Computed values

Within HSE, Ba2HfZrF12 (C222) is found to have a calculated E_g of 8.86 eV.

Within r2SCAN+D3(BJ), the point defect Pb_Sn in trigonal SnHf2S3Se3 (P3m1, no. 156) (1 in 4) is found to have a calculated occupied-unoccupied gap of 0.000 eV.

hexagonal Pd2Co3 (P-6m2, no. 187) was studied in HSE, where its electronic density of states near the Fermi level (within about 0.4 eV) equals 0.452 states/eV per atom, its spin polarization around the Fermi energy equals -51.25 % and its largest atomic spin magnetic moment equals 2.302 Bohr magnetons.

Within GGA-PBEsol, monoclinic MnBa2B2O6 (C2/m, no. 12) (remark: not the ground state) is found to have a net spin moment of 0.45 μ_B/atom.

a trigonal ordered In0.5Al0.5Sb0.5As0.5(11-20) slab (P3m1, no. 156) (13.0 Å film) was studied in N12, where its E_vac − E_VBM equals 4.59 eV.

Within r²SCAN, the (11-20) surface of CoNi2Cu5 (R3m) (3.7 Å film) is found to have a surface energy σ of 2.07 J/m2.

Within r²SCAN, HgInPS (Cm) is found to have a calculated E_g of 0.44 eV.

indium vanadate-V was studied in GGA-PBEsol, where its a equals 4.739 Å, its b-axis length equals 5.632 Å and its lattice parameter c equals 4.938 Å.

In3GaTeSe3 (Pm) was studied in r2SCAN+D3(BJ), where its calculated density equals 5.390 g/cm3, its average nearest-neighbour interatomic distance equals 2.630 Å, its a equals 6.959 Å, its b-axis length equals 4.032 Å, its lattice parameter c equals 17.25 Å and its lattice parameter β (conventional cell) equals 97.58 °.

Within GGA-PBEsol, a monoclinic ordered In0.4Ga0.6P0.8As0.2(010) slab (Cm, no. 8) (6.0 Å film) is found to have an electron affinity of 4.87 eV.

monoclinic BaAs3 (C2/m, no. 12) was studied in GGA-PBEsol, where its E_form equals -0.64 eV/atom.

The neutral point defect F_i in trigonal IrLaSbO6 (P312, no. 149) (27-atom cell, from the pure elements) was studied in r²SCAN, where its energy of formation equals -1.67 eV.